Simulation summary

r2SCAN meta-GGA gives Co4NiTe10 (Pnnm) a formation enthalpy of -0.16 eV per atom. rev-vdW-DF2 gives Br5HTi3 (Cm) a formation enthalpy of -0.95 eV per atom. derived from HSE06, and from the study of doping limits (r²SCAN+rVV10, against HSE06's band edges) predicts that RbS10TaW4 (Amm2) has an energy span from the hole-doping limit to the electron-doping limit of 0.88 eV. r2SCAN meta-GGA predicts that the (100) facet of cubic calcium metatantalate has a specific surface energy of 1.28 J m⁻².